| compound | system | functional | remark | thermodynamically stable charge state for E$_F$ at the Si$_{0.25}$Ge$_{0.75}$ valence band maximum [e] | stable charge state at the CBM of Si$_{0.25}$Ge$_{0.75}$ [e] |
|---|---|---|---|---|---|
| Si-site vacancy close to the SiO$_2$/Si$_{0.25}$Ge$_{0.75}$(001) interface with relaxed Si$_{0.25}$Ge$_{0.75}$ | 8.0 Å from interface 1 on the Si$_{0.25}$Ge$_{0.75}$ side, at a site with 3 Ge and 1 Si nearest neighbours | TASK | one site in one model; shallow levels aren't counted; includes a wider rearrangement of the stack | 0.00 | -3 |